- Cd3PBrI2 (Pm): DFT-PBEsol average of the 3 shortest interatomic distances from the Br site 2.786 Å
- ScLiBr4 (P2/m): HSE06+D3 average of the 3 shortest interatomic distances from the Br site 2.690 Å